PBEsol run on orthorhombic NbMo (1 0 0) surface (space group No. 65), 9.6 Å slab finished: work function Φ = 3.83 eV
MACE-MPA-0 (machine-learned potential) run on pyrite-type PtSb2 (0 0 1) surface (space group No. 205), 13.1 Å slab finished: surface energy σ = 0.62 J m-2
rev-vdW-DF2 run on hexagonal Nb2GaC (space group No. 194) finished: near-Fermi-level density of states (DOS, window half-width ≈ 0.4 eV) = 0.386 states/eV per atom
r2SCAN+rVV10 run on monoclinic InGaO3 (space group No. 8), neutral In vacancy (VIn) (4-fold site), 30-site supercell finished: calculated largest gap near E_F = 0.798 eV, calculated E_LUMO − E_HOMO = 0.474 eV [expt.: undoped InGaO3 (β-Ga2O3 type, C2/m): band gap = 3.3 eV (approximate)]
r2SCAN run on rhombohedral Pb4SnS2Te3 (space group No. 166) finished: CBM effective mass = 0.21 m_0
PBE run on WMoSi4 (space group Cmmm), (010) surface, 3.9 Å film finished: near-Fermi-level density of states (DOS, window half-width ≈ 0.2 eV) = 1.127 states/eV per atom
PBEsol run on rhombohedral MgPdO2 (10-10) surface (space group No. 166), 5.3 Å slab finished: mean NN distance = 1.947 Å, slab thickness d between the centres of the outermost atoms = 4.832 Å, minimum atomic pair distance r_min = 1.902 Å
PBEsol run on WSeS (space group P-1), Bi substituting for Se (site 1 of 2), 1 in 8 (remark: doubtful: the moment doesn't fit the electron count, so bands are partly filled on this k-mesh) finished: net spin magnetization integrated over the cell = 0.776 μB, maximum local spin moment = 0.248 μB